- the aqueous equilibrium [As(C6H4O2)(OH)4]⁻ + C6H6O2 ⇌ [As(C6H4O2)2(OH)2]⁻ + 2 H2O, ligand, in any protonation state: catecholate: ωB97M-V/C-PCM//B3LYP-D4 with no outer waters (remark: not checked against measurements, and ωB97M-V/SMD's mean absolute error on binding constants is 9.3 log units) common logarithm of the reaction equilibrium constant at 25 °C 6.9
- the aqueous equilibrium [TiO(H2O)5]²⁺ + C6H6O3 ⇌ [Ti(C6H5O3)(OH)(H2O)3]²⁺ + 2 H2O, ligand, in any protonation state: maltolate: ωB97M-V/SMD//B3LYP-D4 with 12 explicit outer waters (remark: not checked against measurements, and ωB97M-V/SMD's mean absolute error on binding constants is 2.5 log units) common logarithm of the reaction equilibrium constant at 25 °C 5.8, standard-state reaction Gibbs free energy (25 °C) -33.3 kJ/mol
- [Hf(C<sub>5</sub>H<sub>7</sub>O<sub>2</sub>)(OH)(H<sub>2</sub>O)<sub>4</sub>]²⁺(aq) + C<sub>5</sub>H<sub>8</sub>O<sub>2</sub>(aq) ⇌ [Hf(C<sub>5</sub>H<sub>7</sub>O<sub>2</sub>)<sub>2</sub>(H<sub>2</sub>O)<sub>4</sub>]²⁺(aq) + H<sub>2</sub>O, ligand, in any protonation state: acetylacetonate: PBE0-D3(BJ)/SMD//B3LYP-D4 with 12 explicit outer waters (remark: not checked against measurements, and ωB97M-V/SMD's mean absolute error on binding constants is 2.5 log units) common logarithm of the reaction equilibrium constant at 25 °C 2.8
- reaction of [Ta(C<sub>2</sub>H<sub>3</sub>O<sub>2</sub>)(OH)<sub>5</sub>]⁻ with C<sub>2</sub>H<sub>4</sub>O<sub>2</sub> in water to give [TaO(C<sub>2</sub>H<sub>3</sub>O<sub>2</sub>)<sub>2</sub>(OH)<sub>2</sub>(H<sub>2</sub>O)]⁻ and H<sub>2</sub>O, ligand, in any protonation state: acetate: LC-ωPBE-D3(BJ)/SMD//B3LYP-D4 with no outer waters (remark: not checked against measurements, and ωB97M-V/SMD's mean absolute error on binding constants is 9.3 log units) common logarithm of the reaction equilibrium constant at 25 °C 2.2
- [Hf(OH)<sub>4</sub>(H<sub>2</sub>O)<sub>2</sub>](aq) + C<sub>5</sub>H<sub>9</sub>NO<sub>2</sub>(aq) = [Hf(C<sub>5</sub>H<sub>9</sub>NO<sub>2</sub>)(OH)<sub>4</sub>(H<sub>2</sub>O)](aq) + H<sub>2</sub>O, ligand, in any protonation state: L-prolinate: PBE0-D3(BJ)/SMD//B3LYP-D4 with no outer waters (remark: not checked against measurements, and ωB97M-V/SMD's mean absolute error on binding constants is 9.3 log units) common logarithm of the reaction equilibrium constant at 25 °C 3.1
- the aqueous equilibrium [WO2(C3H2O4)(OH)2]²⁻ + C3H4O4 ⇌ [WO2(C3H2O4)2]²⁻ + 2 H2O, ligand, in any protonation state: malonate: ωB97M-V/C-PCM//B3LYP-D4 with no outer waters (remark: not checked against measurements, and ωB97M-V/SMD's mean absolute error on binding constants is 9.3 log units) common logarithm of the reaction equilibrium constant at 25 °C 7.7
- reaction [Sn(C<sub>3</sub>H<sub>2</sub>O<sub>4</sub>)(OH)<sub>2</sub>(H<sub>2</sub>O)<sub>2</sub>] + C<sub>3</sub>H<sub>4</sub>O<sub>4</sub> ⇌ [Sn(C<sub>3</sub>H<sub>2</sub>O<sub>4</sub>)<sub>2</sub>(H<sub>2</sub>O)<sub>2</sub>] + 2 H<sub>2</sub>O in aqueous solution, ligand, in any protonation state: malonate: LC-ωPBE-D3(BJ)/SMD//B3LYP-D4 with no outer waters (remark: not checked against measurements, and ωB97M-V/SMD's mean absolute error on binding constants is 9.3 log units) common logarithm of the reaction equilibrium constant at 25 °C 2.1
- the aqueous equilibrium [Ge(H3SiO4)(OH)4]⁻ + H4SiO4 ⇌ [Ge(H3SiO4)2(OH)3]⁻ + H2O, ligand, in any protonation state: silicate: DLPNO-CCSD(T)/CBS//B3LYP-D4 plus ωB97M-V/SMD solvation with no outer waters (remark: not checked against measurements, and ωB97M-V/SMD's mean absolute error on binding constants is 9.3 log units) common logarithm of the reaction equilibrium constant at 25 °C 0.5
- reaction [SiO(OH)<sub>3</sub>]⁻(aq) + C<sub>9</sub>H<sub>7</sub>NO(aq) ⇌ [Si(C<sub>9</sub>H<sub>6</sub>NO)(OH)<sub>4</sub>]⁻(aq), ligand, in any protonation state: 8-hydroxyquinolinate: ωB97M-V/SMD//B3LYP-D4 with 12 explicit outer waters plus a DLPNO-CCSD(T) correction found without them (remark: not checked against measurements, and ωB97M-V/SMD's mean absolute error on binding constants is 2.5 log units) common logarithm of the reaction equilibrium constant at 25 °C -1.9
- reaction [Hf(OH)<sub>6</sub>]²⁻ + C<sub>2</sub>H<sub>4</sub>O<sub>3</sub> ⇌ [Hf(C<sub>2</sub>H<sub>2</sub>O<sub>3</sub>)(OH)<sub>4</sub>]²⁻ + 2 H<sub>2</sub>O in aqueous solution, ligand, in any protonation state: glycolate: LC-ωPBE-D3(BJ)/SMD//B3LYP-D4 with no outer waters (remark: not checked against measurements, and ωB97M-V/SMD's mean absolute error on binding constants is 9.3 log units) common logarithm of the reaction equilibrium constant at 25 °C 15.0
- solution-phase reaction [TaO(OH)<sub>4</sub>(H<sub>2</sub>O)]⁻ + C<sub>2</sub>H<sub>5</sub>NO<sub>2</sub> ⇌ [TaO(C<sub>2</sub>H<sub>4</sub>NO<sub>2</sub>)(OH)<sub>3</sub>]⁻ + 2 H<sub>2</sub>O in water, ligand, in any protonation state: acetohydroxamate: LC-ωPBE-D3(BJ)/SMD//B3LYP-D4 with no outer waters (remark: not checked against measurements, and ωB97M-V/SMD's mean absolute error on binding constants is 9.3 log units) common logarithm of the reaction equilibrium constant at 25 °C 8.9
- reaction [Ru(OH)<sub>4</sub>(H<sub>2</sub>O)<sub>2</sub>] + C<sub>3</sub>H<sub>4</sub>O<sub>4</sub> ⇌ [RuO(C<sub>3</sub>H<sub>2</sub>O<sub>4</sub>)(H<sub>2</sub>O)<sub>3</sub>] + 2 H<sub>2</sub>O in aqueous solution, ligand, in any protonation state: malonate: LC-ωPBE-D3(BJ)/SMD//B3LYP-D4 with no outer waters (remark: not checked against measurements, and ωB97M-V/SMD's mean absolute error on binding constants is 9.3 log units) common logarithm of the reaction equilibrium constant at 25 °C 10.8
- [B(H<sub>3</sub>SiO<sub>4</sub>)(OH)<sub>2</sub>](aq) + H<sub>4</sub>SiO<sub>4</sub>(aq) = [B(H<sub>3</sub>SiO<sub>4</sub>)<sub>2</sub>(OH)](aq) + H<sub>2</sub>O, ligand, in any protonation state: silicate: ωB97M-V/C-PCM//B3LYP-D4 with no outer waters (remark: not checked against measurements, and ωB97M-V/SMD's mean absolute error on binding constants is 9.3 log units) common logarithm of the reaction equilibrium constant at 25 °C -1.9
- solution-phase reaction [Sb(OH)<sub>4</sub>]⁻ + C<sub>6</sub>H<sub>8</sub>O<sub>7</sub> ⇌ [Sb(C<sub>6</sub>H<sub>4</sub>O<sub>7</sub>)(H<sub>2</sub>O)<sub>2</sub>]⁻ + 2 H<sub>2</sub>O in water, ligand, in any protonation state: citrate: PBE0-D3(BJ)/SMD//B3LYP-D4 with 12 explicit outer waters (remark: not checked against measurements, and ωB97M-V/SMD's mean absolute error on binding constants is 2.5 log units) common logarithm of the reaction equilibrium constant at 25 °C 13.2
- reaction [TeO(C<sub>2</sub>O<sub>4</sub>)(OH)<sub>3</sub>]⁻(aq) + C<sub>2</sub>H<sub>2</sub>O<sub>4</sub>(aq) ⇌ [TeO(C<sub>2</sub>HO<sub>4</sub>)<sub>2</sub>(OH)<sub>3</sub>]⁻(aq), ligand, in any protonation state: oxalate: PBE0-D3(BJ)/SMD//B3LYP-D4 with 12 explicit outer waters (remark: not checked against measurements, and ωB97M-V/SMD's mean absolute error on binding constants is 2.5 log units) common logarithm of the reaction equilibrium constant at 25 °C -8.4
- [Sn(H<sub>2</sub>PO<sub>4</sub>)(OH)<sub>3</sub>(H<sub>2</sub>O)<sub>2</sub>](aq) + H<sub>3</sub>PO<sub>4</sub>(aq) = [Sn(H<sub>2</sub>PO<sub>4</sub>)<sub>2</sub>(OH)<sub>2</sub>(H<sub>2</sub>O)<sub>2</sub>](aq) + H<sub>2</sub>O, ligand, in any protonation state: phosphate: PBE0-D3(BJ)/SMD//B3LYP-D4 with no outer waters (remark: not checked against measurements, and ωB97M-V/SMD's mean absolute error on binding constants is 9.3 log units) common logarithm of the reaction equilibrium constant at 25 °C 9.5